Simulation summary

(2×1)-reconstructed Si(100) surface with each dimer atom capped by a single H, band of the Si-Si stretch of Si bonded to C, two O and Si (mixed with the motion of the slab's own bonds; one mode per cell) at the reacting site after the step Si-H* + Si(nPr)(OMe)3 → Si-Si(nPr)(OMe)2* + MeOH, cell covering 1.2 square nanometres
functional: rev-vdW-DF2
remark: the product may have lower forms
harmonic wavenumber: 469 cm-1

amorphous SiO2 with 4.1 OH per nm², band of the torsion of OH bonded to Si (one mode per cell) at the reacting site before the step O-H* + O-Hf(NEtMe)3* → (O)2Hf(NEtMe)2* + HNEtMe (earlier: Hf(NEtMe)4 binds at O-H and loses NEtMe as HNEtMe), 1.5 nm² cell
functional: rev-vdW-DF2
remark: such values missed their lab check in r2SCAN+rVV10; one small patch, and a learned potential made the glass
harmonic wavenumber: 826 cm-1

amorphous Si3N4 with 4.3 NH2 and 4.3 NH per nm², band of the N-H stretch of NH bonded to two Si (2 modes per cell), 1.2 nm² cell
functional: PBEsol
remark: such values missed their lab check in r2SCAN+rVV10; one small patch, and a learned potential made the glass
harmonic wavenumber (intensity-weighted mean): 3467 cm-1

hydroxylated monoclinic HfO2(-111) slab carrying 2.3 bridging and 2.3 terminal OH groups per square nanometer, band of the O-H stretch of hydrogen-bonded OH bonded to two Hf (one mode per cell) at the reacting site before the step O-H* + SiMe2(NMe2)2 → O-SiMe2(NMe2)* + HNMe2, cell covering 1.3 square nanometres
functional: r2SCAN+rVV10
remark: such values missed their lab check in r2SCAN+rVV10
harmonic wavenumber: 3112 cm-1
harmonic wavenumber with D in place of H: 2270 cm-1